| Compound | System | Theory | Remark | Shortest distance from the molecule's Mo to the surface's Pt [Å] | Shortest distance from the molecule's C to the surface's Pt [Å] | Elongation of the molecule's most stretched Mo-C bond on adsorption [%] | Net Bader charge of the adsorbed molecule [e] |
|---|---|---|---|---|---|---|---|
| pristine Pt(111) | bis(ethylbenzene)molybdenum adsorbed, supercell area of 1.07 nm² | r2SCAN+rVV10 | crowded by its periodic images; the adsorbed molecule has a nearly broken bond | 2.60 | 2.08 | 57 | 0.67 |